Computed values

crystal	space group	method	result
Cs2Co(CO3)2	C2/m	r²SCAN+U+rVV10	electron density of states mass 19 m_e; effective density of conduction states at 300 K 2.1e+21 per cm³; distance to the next conduction band of its spin 0.77 eV; hole mass 5.3 m_e; hole density of states mass 6.7 m_e; effective density of valence states at 300 K 4.3e+20 per cm³
Rb4U3PuO12	I4/mmm	r²SCAN+U	electron density of states mass 21 m_e; effective density of conduction states at 300 K 2.4e+21 per cm³; distance to the next conduction band of its spin 0.03 eV; hole density of states mass 26 m_e; effective density of valence states at 300 K 3.4e+21 per cm³; distance to the next valence band of its spin 0.03 eV
CeFeF6	Fm-3m	r²SCAN+U	electron density of states mass 19 m_e; effective density of conduction states at 300 K 2e+21 per cm³; distance to the next conduction band of its spin 0.00 eV; distance to the conduction bottom of the other spin 1.88 eV; hole density of states mass 38 m_e; effective density of valence states at 300 K 5.9e+21 per cm³
TeSe2	C2	r²SCAN+rVV10	electron density of states mass 0.25 m_e; effective density of conduction states at 300 K 3.2e+18 per cm³; distance to the next conduction band 1.56 eV; hole mass 0.31 m_e; hole density of states mass 1.9 m_e; effective density of valence states at 300 K 6.7e+19 per cm³